Computed values

| compound | symmetry | method | result | experiment |
|---|---|---|---|---|
| copper tantalum sulfide CuTa₃S₆ | P6₃22, no. 182 | r2SCAN+rVV10 | ΔHf -1.13 eV/atom | - |
| NiAs-type SnIr | - | DFT-PBE | decomposition energy (negative if stable) 1 meV atom⁻¹; cohesive energy 5.45 eV/atom | - |
| lithium boride LiB₇ | Cmmm, no. 65 | DFT-PBE | ΔHf 0.04 eV/atom | - |
| tetragonal LaOF | P4/nmm | r2SCAN0 | calculated direct band gap 7.47 eV; volumetric mass density 6.02 g/cm3; decomposition energy (negative if stable) -60 meV atom⁻¹ | LaOF (CaF2 type, Fm-3m): density 6 g/cm³ (X-ray density from lattice constants, X-ray diffraction) |
| lithium silver chromium oxide LiAgCrO₄ | I4̄, no. 82 | DFT-PBE | volumetric mass density 3.67 g/cm3; decomposition energy (negative if stable) 11 meV atom⁻¹; cohesive energy 4.53 eV/atom | - |
| beta-TaLi₃O₄ | - | DFT-HSE06 | ΔHf -2.58 eV/atom | - |
| calcium manganese oxide Ca₄MnO₅ | Cm, no. 8 | r2SCAN+U | volumetric mass density 3.55 g/cm3; decomposition energy (negative if stable) 54 meV atom⁻¹ | - |
| Rb2MgSiS4 | I-42m | r2SCAN+rVV10 | net magnetization 0.00 μB per atom | - |
| CrClF | Pmmn, no. 59 | r2SCAN+rVV10 | volumetric mass density 3.25 g/cm3; decomposition energy (negative if stable) 153 meV atom⁻¹; cohesive energy 3.95 eV/atom | - |
| CsCoI4 | P-1 | r2SCAN+U+rVV10 | ΔHf -0.71 eV/atom | - |
| RuIn3 | P42/mnm | DFT-r2SCAN | bulk modulus K 94 GPa | - |
| Ti₂GeO₆ | C2, no. 5 | DFT-HSE06 | net magnetization 0.00 μB per atom | - |